DFT results

With r²SCAN, we obtain for the polar Pca2₁ phase of ZrO$_{2}$ with 6.25 cat.% Ge (film orientation (001), biaxial strain -1%, alloy model: one Zr$_{30}$Ge$_{2}$O$_{64}$ SQS, domain state: single, tensor axes: 1 = long axis, 3 = P direction from the fluorite reference) (remark: not checked against measurements) a d$_{33}$,f along the film normal of -3.71 pm/V. Calculations on wurtzite AlN doped with Zr (6.25% of cation sites), charge-compensated by cation vacancies (2.08% of cation sites) (film orientation (0001), +1% biaxial strain, single quasi-random Al$_{44}$Zr$_{3}$N$_{48}$ supercell, mono-domain) with GGA-PBEsol (remark: the same calculation in r2SCAN+rVV10 missed its lab check) yield a d$_{33}$,f along the film normal of 8.97 pm/V. Calculations on wz-AlN:Ca,Zr with 8.33% Ca and 8.33% Zr as percentages of all cation sites (film orientation (0001), +2% biaxial strain, single quasi-random Al$_{40}$Ca$_{4}$Zr$_{4}$N$_{48}$ supercell, mono-domain) with r2SCAN+rVV10 (remark: this method missed its lab check) yield a d$_{33}$,f along the film normal of 9.16 pm/V. With LDA, we obtain for polar o-phase HfO$_{2}$ with Si on 6.25% of cation sites, the dopants occupying neighbouring cation planes one after another, perpendicular to the Pca2_1 c axis (no applied stress, Hf$_{30}$Si$_{2}$O$_{64}$ model cell, single-domain crystal, axis convention: 1 the longest axis, 3 parallel to P on the fluorite-referenced branch) (remark: not checked against measurements) a film piezoelectric modulus d33,f under substrate clamping, along c of -3.43 pm/V. Calculations on wz-AlN:Zn,Ti with 8.33% Zn and 8.33% Ti as percentages of all cation sites (film orientation (0001), -3% biaxial strain, single quasi-random Al$_{40}$Zn$_{4}$Ti$_{4}$N$_{48}$ supercell, mono-domain) with LDA (remark: the same calculation in r2SCAN+rVV10 missed its lab check) yield a d$_{33}$,f along the film normal of 2.98 pm/V. With GGA-PBEsol, we obtain for polar o-ZrO$_{2}$ with 6.25% of the cations replaced by Y and 1.56% of the O sites left vacant as compensation (film orientation (111), biaxial strain 0%, alloy model: one Zr$_{30}$Y$_{2}$O$_{63}$ SQS, domain state: single, tensor axes: 1 = long axis, 3 = P direction from the fluorite reference) (remark: not checked against measurements) a d$_{33}$,f along the film normal of -1.57 pm/V. With LDA, we obtain for polar orthorhombic (Pca21) HfO2 ((111) film at -3% biaxial strain, single domain, axis 1 the long one and 3 along the polarization as counted from fluorite) (remark: not checked against measurements) a d$_{33}$,f along the film normal of -2.71 pm/V. Calculations on wurtzite Al0.75Sc0.25N with Si on 6.25% of the cation sites and compensating vacancies on 2.08% of the cation sites ((0001) film at +2% biaxial strain, one quasi-random Al32Sc12Si3N48 cell, single domain) with r2SCAN+rVV10 (remark: this method missed its lab check) yield a d$_{33}$,f along the film normal of 14.73 pm/V. Calculations on the polar Pca2₁ phase of Hf$_{0.5}$Zr$_{0.5}$O$_{2}$ with 12.5 cat.% Ti (film orientation (001), biaxial strain 0%, alloy model: one Hf$_{14}$Zr$_{14}$Ti$_{4}$O$_{64}$ SQS, domain state: single, tensor axes: 1 = long axis, 3 = P direction from the fluorite reference) with r²SCAN (remark: not checked against measurements) yield a d$_{33}$,f along the film normal of -6.02 pm/V. Calculations on polar o-ZrO$_{2}$ with 3.12% of the cations replaced by Ba and 1.56% of the O sites left vacant as compensation (film orientation (111), biaxial strain +3%, alloy model: one Zr$_{31}$BaO$_{63}$ SQS, domain state: single, tensor axes: 1 = long axis, 3 = P direction from the fluorite reference) with r2SCAN+rVV10 (remark: not checked against measurements) yield a d$_{33}$,f along the film normal of 0.37 pm/V.